Calculations on the yttrium manganese boride YMnB₂ in #62 (j: 0.95, double counting: fixed, kelvin: 600) with r2SCAN+DMFT at 600 K with J = 0.95 eV and a fixed double counting yield a share of the density of states projected onto magnetic ions at the poorer gap edge in dynamical mean-field theory (0 if there is no gap or a wide band sets it) of 0.00 %.

Calculations on the manganese arsenide MnAs in #194 (double counting: fixed, kelvin: 600) with r2SCAN+DMFT at 600 K with a fixed double counting yield a share of the density of states projected onto magnetic ions at the poorer gap edge in dynamical mean-field theory (0 if there is no gap or a wide band sets it) of 0.00 %.

Calculations on the lithium vanadium oxide LiV₆O₇ in #148 (double counting: following, kelvin: 600) with r2SCAN+DMFT at 600 K yield a share of the density of states projected onto magnetic ions at the poorer gap edge in dynamical mean-field theory (0 if there is no gap or a wide band sets it) of 0.00 %.

Calculations on BaTi4O6 in P4/mmm (double counting: following, kelvin: 600) with r2SCAN+DMFT at 600 K yield a share of the density of states projected onto magnetic ions at the poorer gap edge in dynamical mean-field theory (0 if there is no gap or a wide band sets it) of 0.00 %.

Calculations on RuReSiO8 in C2221 (double counting: following, kelvin: 600) with r2SCAN+DMFT at 600 K yield a share of the density of states projected onto magnetic ions at the poorer gap edge in dynamical mean-field theory (0 if there is no gap or a wide band sets it) of 0.00 %.

With r2SCAN+DMFT at 600 K, we obtain for 4H-BaRuO3 in P63/mmc (double counting: following, kelvin: 600) a share of the density of states projected onto magnetic ions at the poorer gap edge in dynamical mean-field theory (0 if there is no gap or a wide band sets it) of 0.00 %.

With r2SCAN+DMFT at 600 K with a fixed double counting, we obtain for Heusler Co₂NbAl (double counting: fixed, kelvin: 600) a share of the density of states projected onto magnetic ions at the poorer gap edge in dynamical mean-field theory (0 if there is no gap or a wide band sets it) of 0.00 %.

Calculations on Co3SeS5 in P21 (double counting: fixed, kelvin: 600) with r2SCAN+DMFT at 600 K with a fixed double counting yield a share of the density of states projected onto magnetic ions at the poorer gap edge in dynamical mean-field theory (0 if there is no gap or a wide band sets it) of 0.00 %.

With r2SCAN+DMFT at 600 K with a fixed double counting, we obtain for quaternary Heusler MnFeCoSi (double counting: fixed, kelvin: 600) a share of the density of states projected onto magnetic ions at the poorer gap edge in dynamical mean-field theory (0 if there is no gap or a wide band sets it) of 0.00 %.